| Crystal | System | Theory | Remark | log10(θ) at adsorption-desorption equilibrium for the intact molecule, 250 °C, reactions ignored |
|---|---|---|---|---|
| clean (0001) facet of Ru | dicobalt hexacarbonyl tert-butylacetylene adsorbed on a full inhibitor layer of (dimethylamino)trimethylsilane (bound by SiMe3(NMe2) → SiC5H14N* + ½ H2; 1.9 per nm²), supercell area 1.57 nm², p_gas = 10 Pa | transition-state theory on r2SCAN+rVV10 | not checked against measurements; it binds more strongly between the inhibitors; with estimated vibrations | -9.5 |
| clean (111) facet of Cu | H2O adsorbed on a full inhibitor layer of isopropanol (bound by iPrOH → C3H7O* + ½ H2; 3.4 per nm²), supercell area 1.48 nm², p_gas = 10 Pa | transition-state theory on rev-vdW-DF2//r2SCAN+rVV10 | r2SCAN+rVV10 missed its lab check on layers' densities and losses | -7.5 |